Simulation summary

Task: estimate the r²SCAN result for an O substitutional on S paired with H at an interstitial site in 2H-molybdenum disulphide in P6_3/mmc (2H polytype, at the measured lattice, charge 0, Cs symmetry, local vibrational mode: the highest of 4, mainly a stretch of O-H).
Answer: v = 0 → 1 transition wavenumber in this mode's one-dimensional anharmonic potential 3300 cm⁻¹, ν_anh(0→2) 6305 cm⁻¹, anharmonic fundamental frequency with H replaced by D 2456 cm⁻¹, ν(H)/ν(D) (anharmonic) 1.344 and relative anharmonic correction to the harmonic frequency -6.9 %